Relaxed structures from a DFT study of the reaction Ti(CH3CH(CH3)O)4* → Ti(CH3CH(CH3)O)3* + CH3CH(CH3)O* on Si-terminated C54-TiSi2(111) precovered with 7.7 CH3 per nm²

They can include metastable forms and reference structures, such as a clean host or a free molecule. Learned potentials proposed many of the starting structures, and made any amorphous part.

A slab (C14H42Si64Ti32), relaxed in rev-vdW-DF2 with the first 40 atoms held:
152
Lattice="13.9682 0 0 -5.9337 13.0041 0 0 0 30" pbc="T T F"
Si 10.981 0.555 6
Si 1.509 2.181 6
Si 6.006 3.806 6
Si 10.502 5.432 6
Si 1.03 7.057 6
Si 5.526 8.683 6
Si -3.946 10.308 6
Si 0.551 11.934 6
Si 8.08 1.548 6.934
Si -1.392 3.174 6.934
Si 3.104 4.799 6.934
Si 7.601 6.425 6.934
Si -1.871 8.05 6.934
Si 2.625 9.676 6.934
Si 7.122 11.301 6.934
Si -2.35 12.927 6.934
Ti 13.449 0.798 7.256
Ti 3.977 2.423 7.256
Ti 8.473 4.049 7.256
Ti -0.999 5.674 7.256
Ti 3.498 7.3 7.256
Ti 7.994 8.925 7.256
Ti -1.478 10.551 7.256
Ti 3.019 12.176 7.256
Ti 6.051 0.165 8.19
Ti 10.548 1.791 8.19
Ti 1.076 3.416 8.19
Ti 5.572 5.042 8.19
Ti 10.068 6.667 8.19
Ti 0.597 8.293 8.19
Ti 5.093 9.918 8.19
Ti -4.379 11.544 8.19
Si 1.948 1.04 8.512
Si 6.445 2.666 8.512
Si 10.941 4.291 8.512
Si 1.469 5.917 8.512
Si 5.965 7.542 8.512
Si -3.506 9.168 8.512
Si 0.99 10.793 8.512
Si 5.486 12.419 8.512
Si 12.984 2.098 9.444
Si 3.531 3.715 9.441
Si 8.497 0.435 9.496
Si 7.984 5.355 9.464
Si -1.47 6.969 9.477
Si 3.053 8.602 9.466
Si 7.535 10.219 9.477
Si -1.94 11.85 9.462
Si 4.328 1.282 9.716
Si 8.809 2.911 9.74
Si -0.649 4.569 9.684
Si 3.852 6.178 9.726
Si 8.357 7.786 9.751
Si -1.125 9.43 9.768
Si 3.402 11.029 9.784
Si 7.848 12.7 9.753
Si 10.376 5.509 10.446
Si 1.468 2.25 10.529
Si 5.953 3.905 10.528
Si 0.983 7.159 10.466
Si 5.492 8.753 10.471
Si 0.503 11.98 10.473
Si 10.92 0.679 10.638
Si -4.004 10.417 10.568
Ti 11.281 3.171 11.086
Ti 1.836 4.775 11.073
Ti -3.583 12.881 11.128
Ti 6.678 1.49 11.175
Ti 6.363 6.365 11.206
Ti -3.222 7.998 11.182
Ti 1.388 9.629 11.175
Ti 5.821 11.288 11.184
Ti 3.91 2.566 11.812
Ti 8.366 4.138 11.904
Ti -1.052 5.806 11.884
Ti 3.432 7.418 11.899
Ti 7.951 9.03 11.889
Ti -1.597 10.696 11.914
Ti 2.999 12.282 11.919
Ti 13.343 0.884 12.004
Si -0.232 3.488 12.031
Si 9.08 1.764 12.349
Si 4.173 5.065 12.425
Si 8.274 11.515 12.375
Si -0.898 8.353 12.483
Si 10.52 5.426 12.755
Si 1.086 6.95 12.768
Si 5.509 8.681 12.772
Si 0.515 12.083 12.787
Si 4.346 0.215 12.874
Si 1.642 2.247 12.89
Si 8.451 6.627 12.917
Si 3.406 9.889 12.924
Si 6.015 3.584 13.035
Si -3.844 9.913 13.062
H 11.331 2.603 13.338
Si 5.125 12.909 13.339
C 11.799 1.688 13.757
H 12.9 1.914 13.757
H 8.486 3.757 14.03
C 8.9 2.713 14.06
H -1.238 5.632 14.142
C 3.92 5.97 14.142
H 3.532 7.016 14.118
H 7.704 9.152 14.069
C -5.579 12.393 14.133
C -0.805 9.274 14.198
H -1.198 10.32 14.197
H -0.014 0.422 14.266
C -2.338 5.546 14.331
C 6.603 9.136 14.271
H -4.525 12.424 14.434
H 2.484 12.452 14.386
H 0.24 9.33 14.528
C 1.382 12.379 14.472
H 9.834 2.8 14.624
H 6.332 10.134 14.63
H 8.175 2.15 14.66
H 3.17 5.399 14.715
H 4.87 6.013 14.691
C 4.137 0.327 14.8
H 11.597 1.734 14.84
C 3.159 9.623 14.846
H 7.821 11.769 14.838
H 6.946 0.329 14.87
H 11.514 4.633 14.935
H -2.632 6.429 14.917
C 8.31 6.547 14.858
H -1.401 8.732 14.946
H 3.079 0.531 15.026
C 5.927 3.512 14.972
H 2.279 8.971 14.969
C -3.839 9.836 14.999
H 7.249 6.446 15.135
H 6.471 8.395 15.071
H 4.721 1.141 15.249
H 1.151 11.566 15.175
C 5.154 12.355 15.189
H 6.311 2.552 15.342
H 4.876 3.595 15.286
H 8.83 5.659 15.25
H -3.502 8.834 15.304
H 4.012 9.091 15.295
H 4.955 11.292 15.349
H -1.509 12.39 15.296
H 8.713 7.429 15.376
H 9.123 9.991 15.414
H 2.993 10.535 15.428
H -3.164 10.578 15.449
H 6.509 4.314 15.451
H 6.092 12.621 15.697
H 4.346 12.912 15.699
